Computed values

Within r2SCAN ΔSCF, Rh on Mg's site in MgO (Fm-3m) (charge +1, atom: Mg with 6 O at 2.07 to 2.15 Å, 4.2 Å from the defect) (remark: such values missed their lab check, which had only other elements; the frozen core may make Mg's shifts 10 to 20% too large) is found to have a Mg 2p binding energy shift with respect to the pristine bulk of 0.41 eV, a Mg 2p initial-state CLS vs. defect-free bulk of 0.44 eV and a screening contribution to the Mg 2p binding-energy shift with respect to the pristine crystal of -0.03 eV.